Crystal, System, Theory, Result
the gas-phase addition MoO2I2 + SiH2Cl2 → MoO(SiH2ClO)ClI2, -, ωB97X-D3(BJ), Hirshfeld charge on the Mo in the first reactant 0.75 e; Si-Cl distance (reacting bond in the second reactant) 2.04 Å; Si-Cl Mayer bond order (reacting bond in the second reactant) 1.18; Hirshfeld charge on the Si in the second reactant 0.35 e
the gas-phase oxidative addition MoCp(CO)(NO) + HI → MoHCpI(CO)(NO), -, ωB97X-V, Hirshfeld charge on the Mo in the first reactant 0.43 e
gas-phase reaction MoO2Br2 + SiH(OSiH3)3 → Mo(OSi(OSiH3)3)(OH)Br2, second reactant: a molecular model of a hydride; surface modeled: silica, ωB97X-D3(BJ), Hirshfeld charge on the Mo in the first reactant 0.83 e; H-Si distance (reacting bond in the second reactant) 1.47 Å; H-Si Mayer bond order (reacting bond in the second reactant) 0.97
the gas-phase reaction MoO2Br2 + Si(OH)3(Si(OH)3) → Mo(OSi(OH)3)2Br2, "second reactant: a molecular model of an oxygen vacancy, which is an Si-Si bond; surface modeled: silica", ωB97X-D3(BJ), Hirshfeld charge on the Mo in the first reactant 0.83 e; Si-Si distance (reacting bond in the second reactant) 2.32 Å; Si-Si Mayer bond order (reacting bond in the second reactant) 0.88; Hirshfeld charge on the Si at the reaction site in the second reactant 0.42 e